CaCoNiP$_{2}$ (I-4m2, tetragonal) / DFT (r2SCAN) / total magnetic moment per atom 0.0 Bohr magnetons per atom